Computed values

Calculations on BaLaAgTe3 [P2_1/m, monoclinic] with r²SCAN + SOC yield a spin-orbit-induced spin splitting in the valence band of 0.00 meV, a valence-band spin-splitting coefficient α of 0.00 eV Å, a spin splitting of the conduction band of 0.00 meV and a conduction-band spin-splitting constant α of 0.00 eV Å.